Simulation summary

Mn2ZnS3 (C2/m, monoclinic), C2/m order / vdW-DF2 (remark: not the ground state; doubtful: it includes the strain energy of another functional's geometry) / formation energy per atom -0.6 eV/atom
ordered Cd0.5Zn0.5SnO3 (R3, rhombohedral) / HSE06@PBE / theoretical lowest direct bandgap 3.047 eV
ordered Hf0.75Ti0.25S0.25Se1.75, two-dimensional crystal / MACE-MPA-0 (machine-learned potential) / formation energy per atom -1.3 eV/atom
elemental iron (Fe) (Fm-3m, cubic) / DFT (r2SCAN) (remark: doubtful) / near-Fermi-level density of states (DOS, window half-width ≈ 0.2 eV) 1.595 states/eV per atom / average electron speed at the Fermi level 3.785 10⁵ m/s / VRH shear modulus G 183.2 GPa / Hill-averaged Young's modulus 460.4 GPa / single-crystal elastic constant C11 454.8 GPa / single-crystal elastic constant C12 245.5 GPa [measured: Fe (Im-3m): shear modulus = 81.6 GPa (293 K); Fe (bcc, Im-3m): Young's modulus = 200 GPa (298 K)]
NaAgCl2 (Amm2, orthorhombic) / DFT (PBE) / theoretical lowest direct bandgap 2.195 eV
ordered AlP0.5As0.5 (R3m, rhombohedral), -0.5% uniaxial strain along [1-100] / PBE+D4 / volume 21 A^3/atom
Ti3V2CN4 (R-3m, rhombohedral) / DFT (PBEsol) / near-Fermi-level density of states (DOS, window half-width ≈ 0.2 eV) 0.471 states/eV per atom
ordered Ta0.5Nb0.5N (C2, monoclinic) / PET-MAD-S 1.6 (machine-learned potential) / VRH shear modulus G 171.9 GPa / Hill-averaged Young's modulus 425.5 GPa / Poisson's ratio (Voigt–Reuss–Hill average) 0.237 / longitudinal wave velocity of the polycrystalline aggregate 6.761 km/s / transverse wave speed c_T in a polycrystalline solid 3.967 km/s / θ_D^el 580.5 K
Y3Ge6N11 (P4bm, tetragonal), +1.5% biaxial strain in the (001) plane, other dimensions held / DFT (PBEsol) / average nearest-neighbor distance ⟨d_NN⟩ 1.907 angstrom / shortest N–neighbor distance in the first coordination shell 1.789 angstrom / largest N–ligand distance in the first coordination shell 1.874 angstrom
SiGe (Pm) / DFT (PBE) / theoretical energy band gap 0.3 eV [measured: Si0.5Ge0.5 (alloy, amorphous): optical gap = 1.45 eV (film, hydrogenated a-Si,Ge:H, about 50 at.% Ge, glow discharge, Tauc plot)]
ordered PbZr0.5Ti0.5O3 (P4mm, tetragonal) / DFT (PBEsol) / direction-averaged hole mass m_h (harmonic mean) 0.512 m0
RbIF2 (R-3m) / DFT (PBEsol) / effective mass of electrons 1.41 m0